Calculated properties

[DFT-r2SCAN] La₂Ca₂O₅ (space group I4/mmm, No. 139): mass per unit volume = 4.88 g/cm³, energy above the lowest-energy combination of other phases = 203 meV/atom, cohesive energy per atom = 6.19 eV atom⁻¹
[r2SCAN+U+rVV10] SnGaF₇ (space group C222₁, No. 20): mass per unit volume = 4.97 g/cm³
[r2SCAN+U] FeTi(BO3)2 (space group R-3): mass per unit volume = 3.93 g/cm³, energy above the lowest-energy combination of other phases = -1 meV/atom
[r2SCAN+U] Mn₃CoO₄ (space group Amm2, No. 38): mass per unit volume = 4.40 g/cm³, energy above the lowest-energy combination of other phases = 60 meV/atom
[DFT-r2SCAN] Th₅Fe₄OsC₅H₅ (space group P4₂/m, No. 84): mass per unit volume = 10.25 g/cm³, energy above the lowest-energy combination of other phases = 71 meV/atom, cohesive energy per atom = 5.65 eV atom⁻¹, electronic density of states at the Fermi level N(EF) = 0.30 per eV per atom
[DFT-r2SCAN] Co₃Ac₂O₉ (space group I23, No. 197): mass per unit volume = 7.31 g/cm³, energy above the lowest-energy combination of other phases = 41 meV/atom, cohesive energy per atom = 5.38 eV atom⁻¹
[r2SCAN+rVV10] Ga₂SiS₅ (space group P2₁, No. 4): mass per unit volume = 3.19 g/cm³, energy above the lowest-energy combination of other phases = 26 meV/atom, cohesive energy per atom = 4.05 eV atom⁻¹
[DFT-r2SCAN] VSr₃Sb₃ (space group Cmme, No. 67): mass per unit volume = 4.60 g/cm³, energy above the lowest-energy combination of other phases = 98 meV/atom, cohesive energy per atom = 3.46 eV atom⁻¹, electronic density of states at the Fermi level N(EF) = 0.41 per eV per atom
[r2SCAN+rVV10] Au₂ZrAsP (space group Pmmn, No. 59): mass per unit volume = 11.10 g/cm³, energy above the lowest-energy combination of other phases = 40 meV/atom, cohesive energy per atom = 4.64 eV atom⁻¹, electronic density of states at the Fermi level N(EF) = 0.30 per eV per atom
[DFT-r2SCAN] TcTa₂K₃O₈F (space group Cmmm, No. 65): mass per unit volume = 6.32 g/cm³, energy above the lowest-energy combination of other phases = 63 meV/atom, cohesive energy per atom = 5.83 eV atom⁻¹
[DFT-r2SCAN] CuVSi (space group Pnma, No. 62): mass per unit volume = 6.09 g/cm³, cohesive energy per atom = 4.69 eV atom⁻¹
[DFT-r2SCAN] ZrGa₂AgO₆ (space group P2/m, No. 10): mass per unit volume = 4.68 g/cm³, energy above the lowest-energy combination of other phases = 150 meV/atom, cohesive energy per atom = 5.19 eV atom⁻¹
[DFT-r2SCAN] NaAgFe2S4 (space group P21): mass per unit volume = 3.64 g/cm³, energy above the lowest-energy combination of other phases = 23 meV/atom, cohesive energy per atom = 3.79 eV atom⁻¹
[r2SCAN+rVV10] BiSc2Se5 (space group C2/c): mass per unit volume = 5.48 g/cm³, energy above the lowest-energy combination of other phases = 38 meV/atom, cohesive energy per atom = 4.40 eV atom⁻¹
[DFT-r2SCAN] MgB₂O₄ (space group I4̄, No. 82): mass per unit volume = 3.16 g/cm³, energy above the lowest-energy combination of other phases = 50 meV/atom, cohesive energy per atom = 6.35 eV atom⁻¹
[r2SCAN+rVV10] AuGeP (space group P2₁3, No. 198): mass per unit volume = 9.24 g/cm³, energy above the lowest-energy combination of other phases = 139 meV/atom, cohesive energy per atom = 3.83 eV atom⁻¹, electronic density of states at the Fermi level N(EF) = 0.09 per eV per atom
[r2SCAN+U] TcNiO₃ (space group R3c, No. 161): mass per unit volume = 6.51 g/cm³
[DFT-r2SCAN] YCu3Ge2 (space group P4/nmm): mass per unit volume = 7.42 g/cm³, energy above the lowest-energy combination of other phases = 19 meV/atom, cohesive energy per atom = 4.37 eV atom⁻¹, electronic density of states at the Fermi level N(EF) = 0.23 per eV per atom
[r2SCAN+rVV10] Mo₄MnCoNiB₇N₇Se₂S₆Cl₆ (space group P3, No. 143): mass per unit volume = 3.73 g/cm³, energy above the lowest-energy combination of other phases = 33 meV/atom, cohesive energy per atom = 5.38 eV atom⁻¹
[DFT-r2SCAN] AuPtAgO₂ (space group P3̄m1, No. 164): mass per unit volume = 11.67 g/cm³, energy above the lowest-energy combination of other phases = 158 meV/atom, cohesive energy per atom = 3.78 eV atom⁻¹, electronic density of states at the Fermi level N(EF) = 0.13 per eV per atom
[DFT-r2SCAN] TiSi₃ (space group P4/nmm, No. 129): mass per unit volume = 3.70 g/cm³, energy above the lowest-energy combination of other phases = 226 meV/atom, cohesive energy per atom = 4.86 eV atom⁻¹, electronic density of states at the Fermi level N(EF) = 0.47 per eV per atom
[DFT-r2SCAN] DyK₃F₆ (space group P3m1, No. 156): mass per unit volume = 3.14 g/cm³, energy above the lowest-energy combination of other phases = 148 meV/atom
[DFT-r2SCAN] Sn₆NiV₂ (space group I4/mcm, No. 140): mass per unit volume = 7.89 g/cm³, energy above the lowest-energy combination of other phases = 86 meV/atom, cohesive energy per atom = 3.71 eV atom⁻¹, electronic density of states at the Fermi level N(EF) = 0.36 per eV per atom
[r2SCAN+rVV10] LiAlHO (space group P3): mass per unit volume = 2.32 g/cm³, energy above the lowest-energy combination of other phases = 95 meV/atom, cohesive energy per atom = 4.20 eV atom⁻¹, electronic density of states at the Fermi level N(EF) = 0.06 per eV per atom